Calculated properties

| Formula | Space group | System | Theory | Work function [eV] |
|---|---|---|---|---|
| CsIr2Si2 | No. 139 | (001) facet | r2SCAN meta-GGA | 1.0 |
| YAl2Ge2 | No. 164 | (10-11) facet | DFT (PBE) | 3.6 |
| ZrW | No. 221 | (111) facet | DFT (PBE) | 3.9 |
| Pd2BiTe | No. 187 | (11-22) facet | r2SCAN meta-GGA | 4.4 |
| Ba3Al5 | No. 194 | (0001) facet | DFT (PBE) | 2.4 |
| BaThBi4 | No. 63 | (131) facet | r²SCAN+rVV10 | 3.6 |
| half-Heusler TiNiSb | - | (110) facet, spin polarization neglected | r²SCAN+rVV10 | 4.5 |
| AuGa | No. 62 | (100) facet | r2SCAN meta-GGA | 4.5 |